Simulation summary

With AM05, we obtain for ordered AlAs₀.₇₅Sb₀.₂₅ in #156 an electron band mass of 0.14 m_e.
Calculations on a 2D form of ordered W₀.₅Mo₀.₅S₂ (uniaxially strained in-plane by -2%, normal to a shortest lattice vector) with PBE yield an electron band mass of 0.42 m_e.
Calculations on Zn₃S₂Se in #156 with PBE yield an electron band mass of 0.14 m_e.
With PBE+D3(BJ), we obtain for SbTaF8 in C2/m (remark: doubtful) an electron band mass of 3.44 m_e.